r2SCAN+rVV10 run on NbBeCsO4 [F-43m, No. 216] finished: V/N = 18 Å^3/atom